[hybrid DFT (HSE06)] Ba4N2HI in R-3m, No. 166, S(I) center, 1 out of 4: calculated largest eigenvalue gap in the neighborhood of the Fermi level = 1.337 eV, calculated occupied-unoccupied gap = 0.000 eV, total magnetization of the cell = 1 μ_B, maximum local spin moment = 0.406 μ_B